one added water molecule (whole or as two hydroxyls) in amorphous Ga2O3 (at a site beside a void where it rests at charge 0 as two hydroxyls, with O bonded to Ga at 1.89 Å, Ga at 2.10 Å, and O bonded to Ga at 1.87 Å, Ga at 1.90 Å) was studied in r2SCAN (remark: a learned potential made the glass; not checked against measurements, and a related check on crystals missed; one site in one model; includes a lasting rearrangement of the glass), where its total energy of the two-hydroxyl configuration minus that of the molecular configuration equals -0.64 eV. Within HSE06, one excess H₂O, molecular or hydrolysed into two hydroxyls, in a-GaZnO (Ga:Zn = 5:1) (at a site beside a void where it rests at charge 0 as a whole molecule, with O bonded to Ga at 1.96 Å) (remark: a learned potential made the glass; not checked against measurements, and a related check on crystals missed; one site in one model) is found to have a total energy of the two-hydroxyl configuration minus that of the molecular configuration of 0.20 eV. one excess H₂O, molecular or hydrolysed into two hydroxyls, in a-GaZnO (Ga:Zn = 1:1) (averaged over sites neighbouring voids) was studied in HSE06 (relaxed in HSE06) (remark: a learned potential made the glass; not checked against measurements, and a related check on crystals missed), where its total energy of the two-hydroxyl configuration minus that of the molecular configuration equals -0.35 eV.